DFT results

Compound, Space group, System, Method, Result
Ti4AuAsO2, P-6m2, -, DFT (PBEsol), calculated E_g 0.00 eV
hexagonal Mn₂CoN, #187, lattice parameters set to Mn₂IrN values, HSE06 hybrid DFT, maximum local spin moment 3.351 μB